Compound; Space group; Functional; 11 component of the elastic stiffness tensor in Voigt notation [GPa]; 12 component of the elastic stiffness tensor in Voigt notation [GPa]; 13 component of the elastic stiffness tensor in Voigt notation [GPa]; 22 component of the elastic stiffness tensor in Voigt notation [GPa]; 23 component of the elastic stiffness tensor in Voigt notation [GPa]; 33 component of the elastic stiffness tensor in Voigt notation [GPa]
Sc₂Zr₃Fe₂; C2/m, monoclinic; r2SCAN meta-GGA; 117; 61.4; 72.5; 139; 63.8; 127